Simulation summary

amorphous SiO2 with 4.1 OH per nm², MoO2Cl2 adsorbed on a full inhibitor layer of butyltrihydroxysilane (bound by Si(nBu)(OH)3 + H* → SiC4H11O2* + H2O; 2.8 per nm²), 1.45 nm² cell by transition-state theory on ωB97M-V//r²SCAN+rVV10 (remark: not checked against measurements; one patch of a glass that a learned potential made; the slab has a lower form; with estimated vibrations) -> Arrhenius parameter E_a of molecular desorption at 400 °C 1.05 eV, log10 k_des (k_des in s⁻¹) for desorption of the intact molecule at 250 °C 7.9, log10 k_des (k_des in s⁻¹) for desorption of the intact molecule at 400 °C 10.2, log10 k_des (k_des in s⁻¹) for desorption of the intact molecule at 550 °C 11.6
Ru(0001) (clean surface), MoO2Cl2 adsorbed on a full inhibitor layer of acetylacetone (enol) (bound by Hacac → C5H7O2* + ½ H2; 2.5 per nm²), less one molecule per cell,, surface cell area 1.57 nm² by transition-state theory on optB88-vdW//r²SCAN+rVV10 (remark: not checked against measurements; with estimated vibrations) -> Arrhenius parameter E_a of molecular desorption at 400 °C 2.11 eV, log10 k_des (k_des in s⁻¹) for desorption of the intact molecule at 250 °C -3.0, log10 k_des (k_des in s⁻¹) for desorption of the intact molecule at 400 °C 1.6, log10 k_des (k_des in s⁻¹) for desorption of the intact molecule at 550 °C 4.5
amorphous Si3N4 with surface densities of 4.3 NH2 and 4.3 NH per nm², HfCl4 adsorbed on a full inhibitor layer of 1,2,4-triazole (bound by triazole + NH2* → C2H2N3* + NH3; 3.4 per nm²), less one molecule per cell,, surface cell area 1.16 nm² by transition-state theory on optB88-vdW//r²SCAN+rVV10 (remark: not checked against measurements; one patch of a glass that a learned potential made; the slab has a lower form; with estimated vibrations) -> Arrhenius parameter E_a of molecular desorption at 250 °C 2.01 eV, log10 k_des (k_des in s⁻¹) for desorption of the intact molecule at 150 °C -7.1, log10 k_des (k_des in s⁻¹) for desorption of the intact molecule at 250 °C -2.5, log10 k_des (k_des in s⁻¹) for desorption of the intact molecule at 350 °C 0.6
hydroxylated monoclinic ZrO2(-111) with 4.5 bridging OH nm⁻², MoOCl4 adsorbed, surface cell area 1.33 nm² by transition-state theory on ωB97M-V//r²SCAN+rVV10 (remark: not checked against measurements; includes a rearrangement of the surface) -> Arrhenius parameter E_a of molecular desorption at 250 °C 2.56 eV, log10 k_des (k_des in s⁻¹) for desorption of the intact molecule at 150 °C -12.2, log10 k_des (k_des in s⁻¹) for desorption of the intact molecule at 250 °C -6.4, log10 k_des (k_des in s⁻¹) for desorption of the intact molecule at 350 °C -2.4, log10 k_des (k_des in s⁻¹) for desorption of the intact molecule at 450 °C 0.4
amorphous Al2O3 with 7.2 OH/nm², N,N-dimethylaniline adsorbed, surface cell area 1.11 nm² by transition-state theory on HSE06-D3(BJ)//r²SCAN+rVV10 (remark: not checked against measurements; one patch of a glass that a learned potential made; the slab has a lower form) -> Arrhenius parameter E_a of molecular desorption at 250 °C 1.29 eV, log10 k_des (k_des in s⁻¹) for desorption of the intact molecule at 150 °C 4.0, log10 k_des (k_des in s⁻¹) for desorption of the intact molecule at 250 °C 6.9, log10 k_des (k_des in s⁻¹) for desorption of the intact molecule at 350 °C 8.9, log10 k_des (k_des in s⁻¹) for desorption of the intact molecule at 450 °C 10.3
amorphous HfO2 with 6.7 OH per nm², methoxo(methyl)bis(methylcyclopentadienyl)hafnium adsorbed on a full inhibitor layer of acetic acid (bound by AcOH + OH* → C2H3O2* + H2O; 6.7 per nm²), less one molecule per cell,, 1.19 nm² cell by transition-state theory on HSE06-D3(BJ)//r²SCAN+rVV10 (remark: not checked against measurements; one patch of a glass that a learned potential made; with estimated vibrations) -> Arrhenius parameter E_a of molecular desorption at 250 °C 0.73 eV, log10 k_des (k_des in s⁻¹) for desorption of the intact molecule at 150 °C 10.1, log10 k_des (k_des in s⁻¹) for desorption of the intact molecule at 250 °C 11.8, log10 k_des (k_des in s⁻¹) for desorption of the intact molecule at 350 °C 12.9
bare Cu(111), HfCl4 adsorbed on a full inhibitor layer of pivalic acid (bound by tBuCOOH → C5H9O2* + ½ H2; 3.4 per nm²), less one molecule per cell,, 1.48 nm² cell by transition-state theory on rev-vdW-DF2//r²SCAN+rVV10 (remark: not checked against measurements; the inhibitors move aside, over an unknown barrier; with estimated vibrations) -> Arrhenius parameter E_a of molecular desorption at 250 °C 1.74 eV, log10 k_des (k_des in s⁻¹) for desorption of the intact molecule at 150 °C -3.9, log10 k_des (k_des in s⁻¹) for desorption of the intact molecule at 250 °C 0.1, log10 k_des (k_des in s⁻¹) for desorption of the intact molecule at 350 °C 2.8
Mo(110) (clean surface), pinacolborane adsorbed, surface cell area 1.12 nm² by transition-state theory on optB88-vdW//r²SCAN+rVV10 (remark: not checked against measurements) -> Arrhenius parameter E_a of molecular desorption at 250 °C 1.79 eV, log10 k_des (k_des in s⁻¹) for desorption of the intact molecule at 150 °C -3.8, log10 k_des (k_des in s⁻¹) for desorption of the intact molecule at 250 °C 0.3, log10 k_des (k_des in s⁻¹) for desorption of the intact molecule at 350 °C 3.1, log10 k_des (k_des in s⁻¹) for desorption of the intact molecule at 450 °C 5.0
amorphous MoO3 with 4.1 OH per nm² (a model of molybdenum's native oxide), HfCl4 adsorbed on a full inhibitor layer of acetic acid (bound by AcOH + OH* → C2H3O2* + H2O; 4.1 per nm²), less one molecule per cell,, 1.46 nm² cell by transition-state theory on rev-vdW-DF2//r²SCAN+rVV10 (remark: not checked against measurements; a better pose may have been missed; a structure isn't fully relaxed; one patch of a glass that a learned potential made; the reference layer relaxed to a lower form; with estimated vibrations) -> Arrhenius parameter E_a of molecular desorption at 250 °C 0.85 eV, log10 k_des (k_des in s⁻¹) for desorption of the intact molecule at 150 °C 7.7, log10 k_des (k_des in s⁻¹) for desorption of the intact molecule at 250 °C 9.6, log10 k_des (k_des in s⁻¹) for desorption of the intact molecule at 350 °C 10.9
W(110) (clean surface), dichlorobis(cyclopentadienyl)hafnium adsorbed on a full inhibitor layer of butanethiol (bound by BuSH → C4H9* + S* + ½ H2; 2.7 per nm²), less one molecule per cell,, surface cell area 1.48 nm² by transition-state theory on optB88-vdW//r²SCAN+rVV10 (remark: not checked against measurements; the inhibitors move aside, over an unknown barrier; with estimated vibrations) -> Arrhenius parameter E_a of molecular desorption at 250 °C 1.19 eV, log10 k_des (k_des in s⁻¹) for desorption of the intact molecule at 150 °C 4.5, log10 k_des (k_des in s⁻¹) for desorption of the intact molecule at 250 °C 7.3, log10 k_des (k_des in s⁻¹) for desorption of the intact molecule at 350 °C 9.1
amorphous WO3 with 4.1 OH/nm² (model of the native oxide on W), (cyclopentadienyl)trimethoxohafnium adsorbed, surface cell area 1.46 nm² by transition-state theory on optB88-vdW//r²SCAN+rVV10 (remark: not checked against measurements; a structure isn't fully relaxed; one patch of a glass that a learned potential made; the adsorbed molecule has a nearly broken bond) -> Arrhenius parameter E_a of molecular desorption at 250 °C 1.87 eV, log10 k_des (k_des in s⁻¹) for desorption of the intact molecule at 150 °C 0.5, log10 k_des (k_des in s⁻¹) for desorption of the intact molecule at 250 °C 4.8, log10 k_des (k_des in s⁻¹) for desorption of the intact molecule at 350 °C 7.7, log10 k_des (k_des in s⁻¹) for desorption of the intact molecule at 450 °C 9.7
bare Co(0001), MoO2Cl2 adsorbed on a full inhibitor layer of (dimethylamino)trimethylsilane (bound by SiMe3(NMe2) → SiC5H14N* + ½ H2; 2.0 per nm²), 1.47 nm² cell by transition-state theory on rev-vdW-DF2//r²SCAN+rVV10 (remark: not checked against measurements; with estimated vibrations) -> Arrhenius parameter E_a of molecular desorption at 400 °C 2.25 eV, log10 k_des (k_des in s⁻¹) for desorption of the intact molecule at 250 °C -4.5, log10 k_des (k_des in s⁻¹) for desorption of the intact molecule at 400 °C 0.4, log10 k_des (k_des in s⁻¹) for desorption of the intact molecule at 550 °C 3.4
AlN(0001) with three NH2 and one NH3 per four surface Al atoms, butylphosphonic acid adsorbed, surface cell area 1.00 nm² by transition-state theory on rev-vdW-DF2//r²SCAN+rVV10 (remark: not checked against measurements; the polar slab has an unscreened field) -> Arrhenius parameter E_a of molecular desorption at 250 °C 0.88 eV, log10 k_des (k_des in s⁻¹) for desorption of the intact molecule at 150 °C 9.6, log10 k_des (k_des in s⁻¹) for desorption of the intact molecule at 250 °C 11.6, log10 k_des (k_des in s⁻¹) for desorption of the intact molecule at 350 °C 12.9
clean TiN(100) surface, Mo(C6H6)2 adsorbed, surface cell area 1.16 nm² by transition-state theory on optB88-vdW//r²SCAN+rVV10 (remark: not checked against measurements; a structure isn't fully relaxed) -> Arrhenius parameter E_a of molecular desorption at 250 °C 0.78 eV, log10 k_des (k_des in s⁻¹) for desorption of the intact molecule at 150 °C 6.7, log10 k_des (k_des in s⁻¹) for desorption of the intact molecule at 250 °C 8.5, log10 k_des (k_des in s⁻¹) for desorption of the intact molecule at 350 °C 9.7, log10 k_des (k_des in s⁻¹) for desorption of the intact molecule at 450 °C 10.6
H/Si(100)-(2×1) at one H per dimer atom, tetrakis(ethylmethylamido)hafnium adsorbed, surface cell area 1.18 nm² by transition-state theory on optB88-vdW//r²SCAN+rVV10 (remark: not checked against measurements) -> Arrhenius parameter E_a of molecular desorption at 250 °C 0.97 eV, log10 k_des (k_des in s⁻¹) for desorption of the intact molecule at 150 °C 8.0, log10 k_des (k_des in s⁻¹) for desorption of the intact molecule at 250 °C 10.2, log10 k_des (k_des in s⁻¹) for desorption of the intact molecule at 350 °C 11.7, log10 k_des (k_des in s⁻¹) for desorption of the intact molecule at 450 °C 12.8
Pt(111) (clean surface), tetrakis(ethylmethylamido)hafnium adsorbed, surface cell area 1.07 nm² by transition-state theory on optB88-vdW//r²SCAN+rVV10 (remark: not checked against measurements; crowded by its periodic images; its electronic state is in doubt) -> Arrhenius parameter E_a of molecular desorption at 250 °C 3.58 eV, log10 k_des (k_des in s⁻¹) for desorption of the intact molecule at 150 °C -18.9, log10 k_des (k_des in s⁻¹) for desorption of the intact molecule at 250 °C -10.7, log10 k_des (k_des in s⁻¹) for desorption of the intact molecule at 350 °C -5.2, log10 k_des (k_des in s⁻¹) for desorption of the intact molecule at 450 °C -1.2
amorphous Ta2O5 with 4.7 OH/nm², (benzene)(1,3-cyclohexadiene)ruthenium adsorbed, surface cell area 1.27 nm² by transition-state theory on ωB97M-V//r²SCAN+rVV10 (remark: not checked against measurements; one patch of a glass that a learned potential made; the slab has a lower form) -> Arrhenius parameter E_a of molecular desorption at 250 °C 1.24 eV, log10 k_des (k_des in s⁻¹) for desorption of the intact molecule at 150 °C 3.3, log10 k_des (k_des in s⁻¹) for desorption of the intact molecule at 250 °C 6.1, log10 k_des (k_des in s⁻¹) for desorption of the intact molecule at 350 °C 8.0, log10 k_des (k_des in s⁻¹) for desorption of the intact molecule at 450 °C 9.4